Simulation summary

metal–ferroelectric–metal stack (P4mm KNbO3 (001) film, RhAl (001) electrodes with Rh termination, short-circuited), 16 cation planes thick, ending in NbO2 below and KO above, CsCl-type RhAl strained to fit the film, abrupt single-domain model, polarized toward the top interface by PBEsol with a finer k-mesh on r²SCAN+rVV10 geometries (remark: the same calculation in HSE06 missed its lab check; the electrode is strained by up to 5.6%; sensitive to the k-mesh; carriers spilled into the film in r2SCAN+rVV10, so barriers and fields reflect a pinned band edge, not the interface) => electron barrier (interface that the polarization points away from) -0.06 eV, electron barrier (interface that the polarization points toward) -0.10 eV, hole barrier (interface that the polarization points away from) 1.61 eV, hole barrier (interface that the polarization points toward) 1.65 eV